Be₃AlN₃ (P6₃/mmc, hexagonal) | r2SCAN | computed energy band gap 4.81 eV
Er₄Mg₇Ge₆(31-4) surface (C2/m, monoclinic) | r2SCAN | workfunction 3.81 eV
Mg3Ga3N5 (R3m) | derived from HSE06, and from the study of doping limits (r2SCAN, against HSE06's band edges) | energy span from the hole-doping limit to the electron-doping limit -0.11 eV
Ni₄Ga₃Ge₄ (R-3m, rhombohedral) | LDA | shear modulus 54 GPa | Young's modulus 144 GPa
Tm6Ni13Zn3 (R-3m) | r2SCAN | V/N 15.2 A^3/atom
TiFeSb (P4/nmm, tetragonal) | r2SCAN | lowest E_f (antisite pair) 1.36 eV
KAuIn₂SeS₃ (P3m1, trigonal) | r2SCAN+rVV10 | shear modulus 10 GPa | Young's modulus 29 GPa
GaAs (P31m, trigonal) | r2SCAN+rVV10 | formation energy per atom -0.38 eV per atom [expt.: GaAs (F-43m): formation enthalpy = -17 kcal/mol (298 K)]
AuVO₄ (C2/c, monoclinic) | r2SCAN | V/N 15.4 A^3/atom
rock salt MgO | r2SCAN | formation energy ΔEcp relative to the most competing phases -296 meV per atom
Li₄TlBiO₆ (C2, monoclinic) | r2SCAN | shear modulus 40 GPa | Young's modulus 105 GPa
RuPt8 (I4/mmm) | r2SCAN | magnetization M 0.62 μB per atom